compound & theory & remark & result \\
\hline
SiBAlON glass (28.7 at.% Si, 4.4 at.% B, 3.7 at.% Al, 50.6 at.% O and 12.6 at.% N) & r2SCAN+rVV10 & a learned potential made the glass & harmonic c$_{V}$ at 100 K 0.243 J/(g K); harmonic c$_{V}$ at 150 K 0.397 J/(g K); harmonic c$_{V}$ at 200 K 0.531 J/(g K); harmonic c$_{V}$ at 250 K 0.645 J/(g K); harmonic c$_{V}$ at room temperature 0.743 J/(g K); harmonic c$_{V}$ at 400 K 0.891 J/(g K) \\
amorphous Sn5Se95 & r2SCAN+rVV10 & a learned potential made the glass & harmonic c$_{V}$ at 100 K 0.226 J/(g K); harmonic c$_{V}$ at 150 K 0.262 J/(g K); harmonic c$_{V}$ at 200 K 0.280 J/(g K); harmonic c$_{V}$ at 250 K 0.289 J/(g K); harmonic c$_{V}$ at room temperature 0.295 J/(g K); harmonic c$_{V}$ at 400 K 0.300 J/(g K) \\
Si$_{0.822}$C$_{0.178}$:H glass (27 at.% H, mass density 1.908 g cm⁻³) & r2SCAN+rVV10 & a learned potential made the glass; the alloy has partly unmixed & harmonic c$_{V}$ at 100 K 0.339 J/(g K); harmonic c$_{V}$ at 150 K 0.521 J/(g K); harmonic c$_{V}$ at 200 K 0.661 J/(g K); harmonic c$_{V}$ at 250 K 0.767 J/(g K); harmonic c$_{V}$ at room temperature 0.846 J/(g K); harmonic c$_{V}$ at 400 K 0.957 J/(g K) \\
Cr$_{2}$AlC glass & r²SCAN & a learned potential made the glass & harmonic c$_{V}$ at 500 K 0.637 J/(g K); harmonic c$_{V}$ at 600 K 0.654 J/(g K) \\
aluminum germanium tellurium oxide glass (Al/(Al+Ge+Te) = 0.32, Ge/(Al+Ge+Te) = 0.07) & r2SCAN+rVV10 & a learned potential made the glass & harmonic c$_{V}$ at 500 K 0.514 J/(g K); harmonic c$_{V}$ at 600 K 0.534 J/(g K) \\
Se-Te-Sb glass (34 at.% Te and 31 at.% Sb, balance Se) & r2SCAN+rVV10 & a learned potential made the glass & harmonic c$_{V}$ at 100 K 0.185 J/(g K); harmonic c$_{V}$ at 150 K 0.207 J/(g K); harmonic c$_{V}$ at 200 K 0.216 J/(g K); harmonic c$_{V}$ at 250 K 0.221 J/(g K); harmonic c$_{V}$ at room temperature 0.223 J/(g K); harmonic c$_{V}$ at 400 K 0.226 J/(g K) \\
Te-Ge glass (17 at.% Ge, balance Te) & r2SCAN+rVV10 & a learned potential made the glass & harmonic c$_{V}$ at 500 K 0.209 J/(g K); harmonic c$_{V}$ at 600 K 0.210 J/(g K) \\
Te-Ge-Sb glass (11 at.% Ge and 10 at.% Sb, balance Te) & r2SCAN+rVV10 & a learned potential made the glass & harmonic c$_{V}$ at 100 K 0.172 J/(g K); harmonic c$_{V}$ at 150 K 0.189 J/(g K); harmonic c$_{V}$ at 200 K 0.196 J/(g K); harmonic c$_{V}$ at 250 K 0.199 J/(g K); harmonic c$_{V}$ at room temperature 0.201 J/(g K); harmonic c$_{V}$ at 400 K 0.204 J/(g K) \\
aluminum magnesium zirconium oxide glass (Mg/(Al+Mg+Zr) = 0.34, Zr/(Al+Mg+Zr) = 0.06) & r2SCAN+rVV10 & a learned potential made the glass & harmonic c$_{V}$ at 500 K 0.971 J/(g K); harmonic c$_{V}$ at 600 K 1.02 J/(g K) \\
Se-Sb-As glass (36 at.% Sb and 14 at.% As, balance Se) & r2SCAN+rVV10 & a learned potential made the glass & harmonic c$_{V}$ at 100 K 0.201 J/(g K); harmonic c$_{V}$ at 150 K 0.232 J/(g K); harmonic c$_{V}$ at 200 K 0.245 J/(g K); harmonic c$_{V}$ at 250 K 0.252 J/(g K); harmonic c$_{V}$ at room temperature 0.256 J/(g K); harmonic c$_{V}$ at 400 K 0.260 J/(g K) \\
silicon barium aluminum phosphorus oxide glass (Ba/(Si+Ba+Al+P) = 0.16, Al/(Si+Ba+Al+P) = 0.1, P/(Si+Ba+Al+P) = 0.06) & r2SCAN+rVV10 & a learned potential made the glass & harmonic c$_{V}$ at 500 K 0.756 J/(g K); harmonic c$_{V}$ at 600 K 0.802 J/(g K) \\
amorphous Si52Al29Zr10B9 oxynitride with 16% N & r2SCAN+rVV10 & a learned potential made the glass & harmonic c$_{V}$ at 500 K 0.902 J/(g K); harmonic c$_{V}$ at 600 K 0.958 J/(g K) \\
B$_{0.768}$C$_{0.085}$N$_{0.146}$:H glass (18 at.% H, mass density 1.759 g cm⁻³) & r2SCAN+rVV10 & a learned potential made the glass & harmonic c$_{V}$ at 500 K 1.72 J/(g K); harmonic c$_{V}$ at 600 K 1.90 J/(g K) \\
Se-As-Ga-Sb glass (24 at.% As, 14 at.% Ga and 14 at.% Sb, balance Se) & r2SCAN+rVV10 & a learned potential made the glass & harmonic c$_{V}$ at 500 K 0.296 J/(g K); harmonic c$_{V}$ at 600 K 0.298 J/(g K) \\
amorphous Ge29Si24Te31Se16 & r2SCAN+rVV10 & a learned potential made the glass & harmonic c$_{V}$ at 500 K 0.302 J/(g K); harmonic c$_{V}$ at 600 K 0.305 J/(g K) \\
ZTO glass (Sn:Zn = 65:35) & r2SCAN+rVV10 & a learned potential made the glass & harmonic c$_{V}$ at 500 K 0.470 J/(g K); harmonic c$_{V}$ at 600 K 0.484 J/(g K) \\